First-principles data

Compound; Space group; Case; Theory; Remark; Result
intermetallic RhPd4Zn5; P4/mmm; +3% axial strain in the [001] direction; r²SCAN; -; mean atomic volume 13.9 Å^3/atom
CuScSe2; P3m1; -; HSE06; -; effective mass of electrons 0.75 m₀
Zr8CoNiGa2; P422; -; HSE06; -; average DOS within approximately ±0.4 eV of the Fermi level 0.933 states/eV per atom
intermetallic TiReCo4; F-43m; -; MACE-MPA-0 (machine-learned potential); without LO-TO splitting; highest optical phonon frequency at Γ 350 cm-1
vanadium niobium oxide (VNbO4); Cmm2; moments aligned in the same direction; PBEsol; -; "a 6.568 Å; lattice constant b 6.658 Å; length of lattice vector c 2.957 Å; theoretical density 5.339 g/cc; average nearest-neighbor distance 1.954 Å"
C3H6CrN2O6; P2_1/m; -; rVV10; without LO-TO splitting; highest optical phonon frequency at Γ 3486 cm-1
Rb3KIn4Sb4H4; R3m; -; HSE06; -; calculated Eg (direct) 1.393 eV
Sr3AsClBr2; P4/mmm; -; PBEsol; -; "G_Hill 20.80 GPa; VRH-averaged elastic modulus E 51.64 GPa; elastic modulus C11 83.39 GPa; elastic modulus C12 9.63 GPa; elastic modulus C13 8.40 GPa"